## CaInF5 (C2/c), Zr on In's site, in the growth that favours it most
r2SCAN with HSE06 band edges results
remark: further charges may be stable
formation energy with Fermi level in mid gap: -1.00 eV

## MgCN2 (P63/mmc, #194), Zn_Mg center, in the growth that favours it most
r2SCAN with HSE06 band edges results
formation energy with Fermi level in mid gap: 1.75 eV

## Cu6Zn3Sn3Se4S8 (Cm, #8), F_S center, site 4b at 0.21 0.24 0.93, in the growth that favours it most
r2SCAN with HSE06 band edges results
remark: further charges may be stable
formation energy with Fermi level in mid gap: 1.28 eV

## Rb3Pr3P4S16 (P-1), N on S's site, site 2i at 0.45 0.1 0.38, in the growth that favours it most
r2SCAN+rVV10 with HSE06 band edges results
remark: further charges may be stable
formation energy with Fermi level in mid gap: 1.58 eV

## AgCuCdSnSe4 (I-4, #82), Sb_Sn center, in the growth that favours it most
r2SCAN+rVV10 with HSE06 band edges results
formation energy with Fermi level in mid gap: 0.62 eV

## Ge3TeSe2 (P3m1), N on Te's site, in the growth that favours it most
r2SCAN+rVV10 with HSE06 band edges results
formation energy with Fermi level in mid gap: 1.59 eV

## MoO3-II, Cl_O center, site 2e at 0.23 0.25 0.45, in equilibrium with the phases into which the crystal would decompose
r2SCAN+rVV10 with HSE06 band edges results
remark: further charges may be stable
formation energy with Fermi level in mid gap: 1.32 eV

## La2O2Te (I4/mmm), interstitial H, in the growth that favours it most
r2SCAN with HSE06 band edges results
formation energy with Fermi level in mid gap: 1.55 eV